Calculated properties

[PET-OMat-S+D3(BJ) (machine-learned potential)] PbCdI4 (P3m1): Hill-averaged shear modulus GH = 7.03 GPa, E_VRH = 18.18 GPa, C11 = 28.38 GPa, C12 = 11.88 GPa, C13 = 8.13 GPa, C33 = 20.86 GPa
[DFT-LDA] Cu (remark: doubtful): Hill-averaged shear modulus GH = 64.34 GPa, E_VRH = 173.8 GPa, C11 = 238.1 GPa, C12 = 172.0 GPa, C44 = 100.3 GPa, polycrystalline Poisson's ratio ν (Hill average) = 0.351; vs measured: shear modulus = 48.3 GPa (fcc), Young's modulus = 130 GPa (fcc), C11 = 168 GPa (fcc, single crystal), C12 = 121 GPa (fcc, single crystal), C44 = 75.7 GPa (single crystal, 298 K), Poisson's ratio = 0.35 (fcc, 293 K)
[DFT (PBEsol)] cubic Na3Bi: Hill-averaged shear modulus GH = 10.08 GPa, E_VRH = 25.94 GPa, C11 = 23.67 GPa, C12 = 18.56 GPa, C44 = 22.79 GPa, polycrystalline Poisson's ratio ν (Hill average) = 0.287
[PET-MAD-S 1.6 (machine-learned potential)] Hf4C3Si (P63/mmc): Hill-averaged shear modulus GH = 122.2 GPa, E_VRH = 300.0 GPa, C11 = 344.8 GPa, C12 = 104.4 GPa, C13 = 117.5 GPa, C33 = 287.7 GPa
[PET-OMat-S (machine-learned potential)] FeCoTi4O8 (F-43m): Hill-averaged shear modulus GH = 55.36 GPa, E_VRH = 147.1 GPa, C11 = 202.7 GPa, C12 = 113.8 GPa, C44 = 64.09 GPa
[MACE-MPA-0 (machine-learned potential)] Cd4ZnO5 (I4/mmm): Hill-averaged shear modulus GH = 44.49 GPa, E_VRH = 119.4 GPa, C11 = 186.4 GPa, C12 = 93.89 GPa, C13 = 97.66 GPa, C33 = 182.9 GPa
[SevenNet-l3i5 (machine-learned potential)] BiNbO4 (Cmmm): Hill-averaged shear modulus GH = 53.27 GPa, E_VRH = 142.0 GPa
[PET-OMAD-S (machine-learned potential)] B1 InN: Hill-averaged shear modulus GH = 99.45 GPa, E_VRH = 250.2 GPa, C11 = 270.4 GPa, C12 = 123.4 GPa, C44 = 121.8 GPa, polycrystalline Poisson's ratio ν (Hill average) = 0.258
[PET-MAD-S 1.6 (machine-learned potential)] Cs2LiAsBr6 (P4/mmm): Hill-averaged shear modulus GH = 11.34 GPa, E_VRH = 28.24 GPa, C11 = 44.02 GPa, C12 = 15.34 GPa, C13 = 10.07 GPa, C33 = 20.66 GPa
[PET-OMat-S (machine-learned potential)] Cd6S5Te (P3m1): Hill-averaged shear modulus GH = 16.40 GPa, E_VRH = 44.23 GPa, C11 = 70.93 GPa, C12 = 39.79 GPa, C13 = 33.81 GPa, C33 = 82.86 GPa
[PET-OMAD-S (machine-learned potential)] B1 GaN: Hill-averaged shear modulus GH = 155.0 GPa, E_VRH = 384.7 GPa, C11 = 367.2 GPa, C12 = 187.5 GPa, C44 = 223.3 GPa; vs measured: GaN (P63mc): Young's modulus = 323 GPa (single crystal, 298 K); GaN (hexagonal, P63mc): shear modulus = 121 GPa (Voigt average of measured single-crystal stiffnesses)
[PET-OMat-S (machine-learned potential)] MnPt2CoB2 (Cm): Hill-averaged shear modulus GH = 43.78 GPa, E_VRH = 120.1 GPa, polycrystalline Poisson's ratio ν (Hill average) = 0.372, vL (polycrystal) = 4.035 km/s, speed of sound (shear waves, polycrystal) = 1.823 km/s, elastic Debye temperature θD = 274.8 K